DFT results

crystal, symmetry, case, method, remark, result
4H-SiC, P63mc, "interstitial Co, 4H polytype, charge +1, 2 unpaired electrons, no free-carrier scattering, 1e20 defects/cm³, averaged over directions", PBEsol (partly with r²SCAN force constants) + T-matrix and Boltzmann transport, the same calculation in r2SCAN missed its lab check on dopants that give free carriers; the defect's scattering is probably a little low; leaves out scattering by the defect's spin or reorientation, phonon thermal conductivity at 300 K including only the defect's force-constant perturbation and not its mass 325 W m-1 K-1
ZnInGaO4, "R3m, rhombohedral", "Al_i center, ordered structure, charge state +3, phonon-carrier scattering neglected, directionally averaged", r²SCAN + T-matrix and Boltzmann transport, "this method missed its lab check on dopants that give free carriers; the defect's scattering is probably a little low; the real, disordered material conducts heat much less well", "κL at 300 K with 1 × 10¹⁷ defects/cm³ 24.0 W m-1 K-1; κL at 300 K with 1 × 10¹⁸ defects/cm³ 23.7 W m-1 K-1; lattice thermal conductivity κl (300 K, 1e19 defects/cm³) 21.9 W m-1 K-1; phonon thermal conductivity at 300 K and a defect density of 1 × 10²⁰ cm⁻³ 14.9 W m-1 K-1; κph (T = 300 K, n_def = 1 × 10²¹ cm⁻³) 6.89 W m-1 K-1"